Crystal & Symmetry & System & Method & Remark & Result & measured \\
\hline
tetragonal Co$_2$HfB$_2$ & I4/mmm, #139 & - & BEEF-vdW & - & formation energy per atom -0.65 eV per atom & - \\
MgAl2SeS3 & Cm & - & DFT (PBEsol) & doubtful & harmonic mean of the directional hole effective masses 0.892 m_e & - \\
orthorhombic ordered Ti$_{0.5}$Zr$_{0.5}$WN$_2$ & Amm2, #38 & - & r2SCAN meta-GGA & doubtful & electron-phonon coupling strength λ 0.107; conduction-electron mean free path at room temperature 16.83 nm & - \\
SiSbTe3 & R-3 & - & r2SCAN meta-GGA & - & harmonic mean of the directional hole effective masses 0.691 m_e & - \\
hexagonal V$_2$CuAgO$_4$ & P-6m2, #187 & - & optB88-vdW & doubtful: it includes the strain energy of another functional's geometry & formation energy per atom -1.81 eV per atom & - \\
monoclinic Bi$_2$SrO$_4$ & C2/m, #12 & ε = +2% along [001], all other strain components zero & r²SCAN+rVV10 & - & ΔE vs. the undeformed cell 0.783 meV per atom; stress along the uniaxial loading direction (positive for tension) 0.679 GPa & - \\
chalcopyrite-type SnZnSb$_2$ & - & uniaxial strain ε = -2% along [110] & DFT (PBEsol) & without LO-TO splitting & top zone-centre optical mode 208 cm^-1 & - \\
tetragonal AlW$_2$ & I4/mcm, #140 & - & r²SCAN+rVV10 & - & average volume per atom 15.1 Å³/atom & - \\
rhombohedral VWC$_2$ & R-3m, #166 & - & vdW-DF3-opt1 & - & average volume per atom 9.6 Å³/atom & - \\
tetragonal InCuTi$_2$ & P4/mmm, #123 & with the lattice vectors of Ti$_2$PdIn & HSE06 hybrid DFT & doubtful & max. atomic spin moment m$_s$ 0.931 μ_B & - \\
MgO2 & Pa-3 & +1.5% uniaxial strain along [001] & AM05 & - & lowest zone-center optical phonon frequency (negative if imaginary) 216.5 cm^-1 & - \\
WMoPt2 & Pmmm & - & optPBE-vdW & - & incompressibility 277 GPa & - \\
trigonal CdCa$_2$I$_6$ & P-31m, #162 & - & PET-OMat-S+D3(BJ) (machine-learned potential) & - & single-crystal elastic constant C44 5.73 GPa; VRH Poisson's ratio 0.278 & - \\
trigonal Zr$_4$Si$_2$CN & P-3m1, #164 & with the lattice vectors of Ti$_4$Si$_2$CN & r2SCAN meta-GGA & - & lowest zone-center optical phonon frequency (negative if imaginary) 119.3 cm^-1 & - \\
SrBaTi2N4 & P4mm & - & DFT (PBEsol) & - & formation energy per atom -1.47 eV per atom & - \\
rhombohedral AlAgF$_6$ & R-3, #148 & - & r2SCAN meta-GGA & - & average volume per atom 11.8 Å³/atom & - \\
tetragonal K$_2$RbTeF & P4/mmm, #123 & - & DFT (PBEsol) & without LO-TO splitting & top zone-centre optical mode 219 cm^-1 & - \\
cubic AuCaSrSb & F-43m, #216 & uniaxial strain ε = +0.75% along [100] & DD-r²SCANH & - & calculated direct gap E$_g$,dir 0.914 eV & - \\
θ-MnN & I4/mmm & +1.5% uniaxial strain along [110] & r2SCAN meta-GGA & - & average DOS within approximately ±0.4 eV of the Fermi level 0.299 states/eV per atom; highest Γ-point phonon frequency of the simulation cell 559.8 cm^-1; max. atomic spin moment m$_s$ 3.458 μ_B; ΔE vs. the undeformed cell 1.299 meV per atom; stress along the uniaxial loading direction (positive for tension) 3.092 GPa & unstrained MnN (θ, tetragonally distorted rocksalt, I4/mmm): ordered moment 3.3 μB (for Mn, 298 K, neutron powder diffraction) \\
Sn$_{2}$PbSSeTe & #107 & - & HSE06 hybrid DFT & - & calculated direct gap E$_g$,dir 0.473 eV & - \\
fcc Pd & - & -0.8% (110) biaxial strain & EAM (force field) & - & ΔE vs. the undeformed cell 1.372 meV per atom; average in-plane normal stress (+ tensile, − compressive) -1.863 GPa & - \\
rhombohedral ZnCd$_5$SSe$_5$ & R3, #146 & - & r2SCAN meta-GGA & - & formation energy per atom -0.79 eV per atom & - \\
hexagonal In$_3$Ni$_2$Sr & P6/mmm, #191 & - & DFT (PBEsol) & - & average DOS within approximately ±0.2 eV of the Fermi level 0.680 states/eV per atom; Hill-averaged shear modulus G$_H$ 34.68 GPa; Young's modulus (Voigt–Reuss–Hill average) 90.50 GPa; single-crystal elastic constant C11 108.0 GPa; single-crystal elastic constant C12 43.44 GPa; single-crystal elastic constant C13 71.91 GPa & - \\
CdI2-type SiS2 & P-3m1 & -1% uniaxial strain along [11-20] & PBEsol+D3(BJ) & - & ΔE vs. the undeformed cell 1.162 meV per atom; stress along the uniaxial loading direction (positive for tension) -2.236 GPa & - \\